Crystal, Symmetry, Method, Remark, Energy of formation [eV per atom]
trigonal B₆PAs₃Sb₂, "P3m1, No. 156", WC, doubtful: it includes the strain energy of another functional's geometry, 0.11
monoclinic MgSnAs₂, "Cm, No. 8", MS-B86bl, doubtful: it includes the strain energy of another functional's geometry, -0.27
Ti3MoMn4, Fmmm, DFT-PBEsol, -, -0.28
NiRuGe2, P21/m, PET-OMat-S (machine-learned potential), -, -0.15
cubic SmIr₃B, "Pm3̄m, No. 221", SevenNet-l3i5 (machine-learned potential), -, -0.56
cubic HfAgF₆, "Fm3̄m, No. 225", DFT-r2SCAN, -, -2.99
cubic Mo₃Ag, "Pm3̄n, No. 223", DFT-HSE06, doubtful: it includes the strain energy of another functional's geometry, 0.53
tetragonal Cs₂SnCl₄I₂, "I4/mmm, No. 139", WC, doubtful: it includes the strain energy of another functional's geometry, -1.42
trigonal RbAgSiCl₆, "P312, No. 149", DFT-r2SCAN, -, -1.29
monoclinic Ir₃PtAl₄, "P2/m, No. 10", RPA@r2SCAN, -, -0.85
Pd3SeS5, R3, PET-OMAD-S (machine-learned potential), doubtful: it includes the strain energy of another functional's geometry, -0.26
TeAsI, C2/m, LAK, doubtful: it includes the strain energy of another functional's geometry, -0.12
trigonal YScAu₂Ge₂, "P3m1, No. 156", r2SCAN+rVV10, doubtful: it includes the strain energy of another functional's geometry, -0.87
K3CeP2S8, P21/c, MACE-MPA-0 (machine-learned potential), -, -1.07
NbWMoS6, P3m1, DFT-HSE06, doubtful: it includes the strain energy of another functional's geometry, -0.98
hexagonal W₂Mo₃N₅, "P6̄m2, No. 187", DFT (LDA), doubtful: it includes the strain energy of another functional's geometry, -0.86
Hf3Se5Te, R3, vdW-DF-cx, doubtful: it includes the strain energy of another functional's geometry, -1.30
triclinic Cu₂HPSe₄, "P1, No. 1", DFT-HSE06, doubtful: it includes the strain energy of another functional's geometry, -0.16
orthorhombic CoPtO₃, "Cmmm, No. 65", DFT-r2SCAN, -, -0.88
stannite Cu₂CdSnSe₄, "I4̄2m, No. 121", AM05, -, -0.26
V3Co2Ga3, P-62m, DFT-PBEsol, -, -0.25
rhombohedral Ti₂Al₃Co₃, "R3̄m, No. 166", AM05, doubtful: it includes the strain energy of another functional's geometry, -0.35
tetragonal TiNb₆, "I4/mmm, No. 139", SevenNet-l3i5 (machine-learned potential), -, 0.00
rhombohedral BiVO₃, "R3c, No. 161", DFT-PBEsol, -, -1.80